Compound & Case & Functional & Remark & Isotropic component of the boron-11 hyperfine interaction [MHz] & ¹¹B anisotropic hyperfine constant b (A∥ = a + 2b) [MHz] \\
\hline
c-BN & $\mathrm{v_{N}}$-$\mathrm{C_{B}}$ complex, charge +1, spin 1/2, about C3v symmetry, nucleus: B with 4 N at 1.55 to 1.58 Å, 2.46 Å from the atom with the most spin, mean of 3 alike & HSE06 & in a test radical the isotropic part was over 25% off the all-electron value & 17.2 & 2.33 \\